LAK on r2SCAN geometries gives a Ga atom (bonded to 4 O at 1.84 to 1.94 Å) in amorphous InGaZnO4 (cooled at 270 K/ps) (defect-free, quenched sample 2) (remark: such values missed their lab check; a learned potential made the glass; the sign means little, as η is near 1) a C_Q(⁷¹Ga) of 28.7 MHz.